Simulation summary

r2SCAN predicts that a neutral Cu-on-Zn antisite (site 3 of 3) in MgLa2Cu3Zn4 in P-4m2 (30-atom cell) (remark: doubtful: the cells may differ in a second way, such as a distortion that only some of them made, so their differences needn't come from the stated change) has a N(E) within ~0.4 eV of EF of 0.658 states/eV per atom.
r2SCAN gives Fe substituting for Rh in Hf3RhCu2Al3 in P31m (1 in 6) a N(E) within ~0.4 eV of EF of 0.599 states/eV per atom.
EAM (force field) gives TiPtPdAu in I-4m2 an elastic stiffness constant C44 of 58.62 GPa, a ν_VRH of 0.409, an isotropic aggregate VP of 3.930 km/s, a shear sound speed (polycrystalline) of 1.543 km/s and a θD^el of 206.1 K.
HSE06 predicts that the point defect Te_Zn^0 (next to 2 S and 2 Te) in Zn3STe2 in C222, No. 21 (pure-element reservoirs, 24-atom supercell) has a formation enthalpy of 2.43 eV.